With BLYP, we obtain for CdMg2ZnS4 [P3m1] (P3m1 order with 10% unlike pairs) (remark: doubtful: it includes the strain energy of another functional's geometry) an energy per atom referenced to the P3m1-ordered phase with 20% unlike pairs of 0.755 meV per atom.